Simulation summary

## TiMo (Amm2)
DFT-r2SCAN results
reflectance at 450 nm: 54 %
reflectance at 550 nm: 56 %
reflectance at 633 nm: 60 %
reflectance at 650 nm: 60 %

## Sc3PtIn2 (Cmmm)
DFT-r2SCAN results
reflectance at 450 nm: 48 %
reflectance at 550 nm: 50 %
reflectance at 633 nm: 51 %
reflectance at 650 nm: 51 %

## YInGe2 (P4/mmm)
DFT-r2SCAN results
reflectance at 450 nm: 64 %
reflectance at 550 nm: 67 %
reflectance at 633 nm: 74 %
reflectance at 650 nm: 75 %

## ZrCoRhGa (F-43m)
DFT-r2SCAN results
reflectance at 450 nm: 48 %
reflectance at 550 nm: 47 %
reflectance at 633 nm: 44 %
reflectance at 650 nm: 44 %

## Rh2GeSi (Pmn21)
DFT-r2SCAN results
reflectance at 450 nm: 50 %
reflectance at 550 nm: 49 %
reflectance at 633 nm: 46 %
reflectance at 650 nm: 45 %

## LaCu4Zn2 (I4/mmm)
DFT-r2SCAN results
reflectance at 450 nm: 55 %
reflectance at 550 nm: 58 %
reflectance at 633 nm: 63 %
reflectance at 650 nm: 63 %

## Au2GaBi (C2/m)
DFT-r2SCAN results
reflectance at 450 nm: 76 %
reflectance at 550 nm: 78 %
reflectance at 633 nm: 78 %
reflectance at 650 nm: 79 %

## SrPdSn4 (Cmcm)
DFT-r2SCAN results
reflectance at 450 nm: 65 %
reflectance at 550 nm: 66 %
reflectance at 633 nm: 72 %
reflectance at 650 nm: 72 %

## Sc5Mg2RuRh2 (P4/mbm)
DFT-r2SCAN results
reflectance at 450 nm: 49 %
reflectance at 550 nm: 52 %
reflectance at 633 nm: 58 %
reflectance at 650 nm: 59 %

## Zr3Ag2 (I4/mmm)
DFT-r2SCAN results
reflectance at 450 nm: 52 %
reflectance at 550 nm: 57 %
reflectance at 633 nm: 55 %
reflectance at 650 nm: 56 %

## TiNbTe4 (C2/m)
r²SCAN+rVV10 results
reflectance at 450 nm: 34 %
reflectance at 550 nm: 35 %
reflectance at 633 nm: 35 %
reflectance at 650 nm: 37 %

## Nb3Ir4Zn (P4/mmm)
DFT-r2SCAN results
reflectance at 450 nm: 58 %
reflectance at 550 nm: 57 %
reflectance at 633 nm: 54 %
reflectance at 650 nm: 53 %

## Cu4AlS4 (I-42m)
DFT-r2SCAN results
reflectance at 450 nm: 23 %
reflectance at 550 nm: 18 %
reflectance at 633 nm: 13 %
reflectance at 650 nm: 12 %

## CaNi4Zn (P-6m2)
DFT-r2SCAN results
reflectance at 450 nm: 54 %
reflectance at 550 nm: 61 %
reflectance at 633 nm: 65 %
reflectance at 650 nm: 65 %

## Pd3Pt2Zn3 (Immm)
DFT-r2SCAN results
reflectance at 450 nm: 59 %
reflectance at 550 nm: 63 %
reflectance at 633 nm: 63 %
reflectance at 650 nm: 62 %

## YAg6Al2 (P4/mmm)
DFT-r2SCAN results
reflectance at 450 nm: 57 %
reflectance at 550 nm: 70 %
reflectance at 633 nm: 75 %
reflectance at 650 nm: 76 %

## FeRhPt6 (P4/mmm)
DFT-r2SCAN results
reflectance at 450 nm: 70 %
reflectance at 550 nm: 70 %
reflectance at 633 nm: 70 %
reflectance at 650 nm: 70 %

## SrCaAg10 (Pmmm)
DFT-r2SCAN results
reflectance at 450 nm: 76 %
reflectance at 550 nm: 83 %
reflectance at 633 nm: 85 %
reflectance at 650 nm: 85 %

## YCo2SiC (Cmcm)
DFT-r2SCAN results
reflectance at 450 nm: 48 %
reflectance at 550 nm: 50 %
reflectance at 633 nm: 54 %
reflectance at 650 nm: 54 %

## Eu5V3O7S6 (Pmmn)
DFT-r2SCAN results
reflectance at 450 nm: 30 %
reflectance at 550 nm: 26 %
reflectance at 633 nm: 25 %
reflectance at 650 nm: 26 %

## ScRhGe (P4/nmm)
DFT-r2SCAN results
reflectance at 450 nm: 47 %
reflectance at 550 nm: 51 %
reflectance at 633 nm: 44 %
reflectance at 650 nm: 43 %

## Sn4BiSb3 (Pm-3m)
r²SCAN+rVV10 results
reflectance at 450 nm: 88 %
reflectance at 550 nm: 87 %
reflectance at 633 nm: 86 %
reflectance at 650 nm: 86 %

## La2YSe4 (Cmcm)
r²SCAN+rVV10 results
reflectance at 450 nm: 23 %
reflectance at 550 nm: 20 %
reflectance at 633 nm: 18 %
reflectance at 650 nm: 18 %

## CaAu2 (P6/mmm)
DFT-r2SCAN results
reflectance at 450 nm: 44 %
reflectance at 550 nm: 56 %
reflectance at 633 nm: 50 %
reflectance at 650 nm: 49 %

## SrAu4Sn12 (Im-3)
DFT-r2SCAN results
reflectance at 450 nm: 65 %
reflectance at 550 nm: 68 %
reflectance at 633 nm: 68 %
reflectance at 650 nm: 68 %

## Sr2Au (Pnnm)
DFT-r2SCAN results
reflectance at 450 nm: 71 %
reflectance at 550 nm: 65 %
reflectance at 633 nm: 67 %
reflectance at 650 nm: 67 %

## Y6S5 (C2/m)
DFT-r2SCAN results
reflectance at 450 nm: 50 %
reflectance at 550 nm: 65 %
reflectance at 633 nm: 69 %
reflectance at 650 nm: 70 %

## In5Sn4Bi2 (C2/m)
DFT-r2SCAN results
reflectance at 450 nm: 85 %
reflectance at 550 nm: 87 %
reflectance at 633 nm: 87 %
reflectance at 650 nm: 87 %

## Hf2Cu4ZnAl (P-3m1)
DFT-r2SCAN results
reflectance at 450 nm: 49 %
reflectance at 550 nm: 48 %
reflectance at 633 nm: 46 %
reflectance at 650 nm: 46 %

## Mo2CrGe (P42/mmc)
DFT-r2SCAN results
reflectance at 450 nm: 54 %
reflectance at 550 nm: 59 %
reflectance at 633 nm: 61 %
reflectance at 650 nm: 60 %

## Pd4Bi (Imma)
DFT-r2SCAN results
reflectance at 450 nm: 57 %
reflectance at 550 nm: 60 %
reflectance at 633 nm: 62 %
reflectance at 650 nm: 62 %

## Sc6As3Se2S (C2/m)
DFT-r2SCAN results
reflectance at 450 nm: 33 %
reflectance at 550 nm: 28 %
reflectance at 633 nm: 25 %
reflectance at 650 nm: 24 %